Simulation summary

crystal & space group & case & functional & remark & mean in-plane stress, positive in tension [GPa] \\
\hline
BaSrGa6AlIn & Imm2 & -1% biaxial strain in the (010) plane & r2SCAN & - & -0.888 \\
rhombohedral RbYbSe2 & R-3m & (0001)-plane biaxial strain: +1%, cell clamped out of plane & HSE06 & doubtful: two programs disagree under PBEsol & 0.961 \\
orthorhombic HgGeSe & Pmn21 & +3.6% isotropic strain within the (001) plane & LDA & - & 2.387 \\
monoclinic CoNi4Cu3 & P2/m & +1% isotropic strain within the (001) plane & HISS & doubtful & 2.474 \\
CsKIn2F6 & R3 & +2.4% biaxial strain in the (10-10) plane, other dimensions held & PBEsol & - & 1.541 \\
tetragonal Sc2ZnSb4 & P-4m2 & (001)-plane biaxial strain: +1.6%, cell clamped out of plane & PBEsol & - & 2.594 \\
tetragonal LaNd2SnO & P4/mmm & -2% isotropic strain within the (001) plane & PBEsol & - & -3.972 \\
LaAsO4 & I41/amd & -2% biaxial strain in the (001) plane & r2SCAN & - & -4.154 \\
Rh5Co & P-3m1 & -0.5% biaxial strain in the (0001) plane & PBEsol & - & -3.253 \\
In4GaAsSb4 & Imm2 & +1.6% biaxial strain in the (001) plane, other dimensions held & SOGGA & - & 1.564 \\
trigonal CoPt & P-3m1 & +1% isotropic strain within the (0001) plane & PBEsol & - & 4.801 \\
tetragonal NiCuAl2 & P4/mmm & +1% isotropic strain within the (001) plane & PBEsol & doubtful & 1.313 \\
tetragonal CaPdBN & P4/nmm & +2% isotropic strain within the (110) plane & PBEsol & - & 5.706 \\
cubic MnCo7 & Fm-3m & +2% isotropic strain within the (001) plane & PBEsol & - & 4.612 \\
trigonal In6N4PAs & P3m1 & +1% isotropic strain within the (0001) plane & mBEEF & - & 1.595 \\
monoclinic In3Al2PSb4 & C2 & (001)-plane biaxial strain: +3%, cell clamped out of plane & PBEsol & - & 3.194 \\
tetragonal Sc5InN6 & P4/mmm & (001)-plane biaxial strain: -3%, cell clamped out of plane & r2SCAN & - & -18.54 \\
Hf2Zr3N4 & P-3m1 & +3% biaxial strain in the (0001) plane & r2SCAN & - & 11.84 \\
orthorhombic W2Ru5Ni & Amm2 & +2% isotropic strain within the (001) plane & r2SCAN & - & 11.15 \\
tetragonal V7Rh & I4/mmm & (001)-plane biaxial strain: -3%, cell clamped out of plane & r2SCAN & - & -17.07 \\
tetragonal Sb2InSn & P4/mmm & (001)-plane biaxial strain: -3%, cell clamped out of plane & optB88-vdW & - & -4.477 \\
inverse Heusler Fe2CoSi & F-43m & +3% biaxial strain in the (001) plane, other dimensions held & r2SCAN & - & 11.31 \\
tetragonal K2LiScBr6 & I4/m & +1.5% isotropic strain within the (001) plane & PBEsol & - & 0.439 \\
Cu2AuGaSe4 & I-42m & +2% biaxial strain in the (100) plane, other dimensions held & r2SCAN & - & 2.688 \\